r2SCAN+U+rVV10 gives NiPd2F6 (Pbca) an E_f of -1.69 eV per atom.
HSE06 gives cubic LaCu7O12 (Im-3) a computed VBM–CBM gap of 1.81 eV.
r²SCAN predicts that monoclinic W3Ni (P21/m) has an E_f of 0.02 eV per atom.
r2SCAN+rVV10 predicts that monoclinic BiScSnO5 (Cc) has a net magnetization of 0.00 μ_B/atom.
r²SCAN predicts that LaFeGa5Ge (P4mm) has a maximum on-site magnetic moment of 2.24 Bohr magnetons, a net magnetization of 0.00 T, a modulus of the electron spin polarization P(EF) of 0.00 % and an energetic preference for ferromagnetism over the lowest-lying alternative ordering of -15 meV per magnetic atom.
the RPA on the spins' coupling (on r2SCAN+U's orbitals) gives orthorhombic Mg2VO3 (Pmma) a RPA energy difference ΔE = E(AFM) − E(FM) of -318 meV per magnetic atom.
r2SCAN+rVV10 gives Fe2(S2)(SO4)2·22H2O (P-1) a computed VBM–CBM gap of 1.14 eV.
r2SCAN+rVV10 predicts that monoclinic LuVBi2 (P21/m) has an E_f of -0.42 eV per atom.
r²SCAN predicts that monoclinic CaFeIn3O4 (C2/m) has a ρ of 6.49 g/cm³, a signed distance to the hull of all other phases (positive above) of 82 meV per atom, an E_coh per atom of 4.49 eV per atom and a DOS at EF of 0.14 per eV per atom.
r²SCAN predicts that orthorhombic SrHfPtAu2 (Cmcm) has a net magnetization of 0.00 μ_B/atom.
r²SCAN predicts that tetragonal Th2COTe (I-4m2) has a net magnetization of 0.00 μ_B/atom.
r²SCAN gives Sc3Pt3SiP2 (P-62m) an atomic volume of 15.8 Å³ per atom.